DFT results

Formula; Symmetry; System; Functional; Remark; Result
monoclinic IGZO (InGaZnO4); P2/m; Sn on the Ga site paired with a Zn-on-Ga antisite defect (Sn_{Ga}–Zn_{Ga}), Ga and Zn ordered in rows, charge 0, atom: Zn with 5 O at 1.97 to 2.38 Å, part of the defect; DFT-r2SCAN; -; "Bader charge of Zn (ground state) 1.33 e; change in the Bader charge of Zn (from the perfect crystal) 0.00 e"
alpha-quartz silica; P3_221; H interstitial paired with the O self-interstitial (H_{i}–O_{i}), net spin 1 μB at charge 0 and 0 μB at charge -1, in a metastable form at charge 0; DFT-HSE06; "other motions may carry the capture; one vibration describes it poorly; such barriers missed their lab check, and real ones can be far lower"; Marcus capture barrier (hole capture at charge -1) 0.04 eV